Computed values

optB86b-vdW gives Pa2Al (R-3m) a magnetic moment of 0.00 μB/atom.
r2SCAN predicts that hexagonal ScIrAl (P6̄2m) has a volume of 17.1 Å³/atom.
HSE06+D3 predicts that tetragonal Sr₂NbMoO₆ (I4/m) has a largest atomic moment of 1.48 μB, a magnetisation of 0.00 T and a lead of parallel spins over the best other order of -107 meV per magnetic atom.
r2SCAN+rVV10 gives monoclinic CrP₄ (chromium tetraphosphide) (C2/c) a formation energy of -0.33 eV/atom.
r2SCAN+rVV10 gives P2OSF4 (P21/m) a magnetic moment of 0.00 μB/atom.
r2SCAN predicts that ScMgCo4 (F-43m) has a volume of 13.4 Å³/atom.
PBE gives LuHBr (R-3m) a formation energy of -1.17 eV/atom.
r2SCAN gives trigonal KY₂FeS₅ (P3m1) an energy above competing phases of 72 meV/atom.
r2SCAN+rVV10 predicts that monoclinic Ba₃Sn₂O₅(OH)₄ (C2/m) has a volume of 12.0 Å³/atom.
r2SCAN predicts that tetragonal PrCuBi₂ (P4/nmm) (remark: 4f moments left out) has a magnetic moment of 0.00 μB/atom.
r2SCAN predicts that hexagonal BaAu₃Al₂ (P6/mmm) (no spin) has a volume of 21.5 Å³/atom.
r2SCAN predicts that trigonal K₂TeO₃ (potassium tellurate(IV)) (P3̄) has a magnetic moment of 0.00 μB/atom.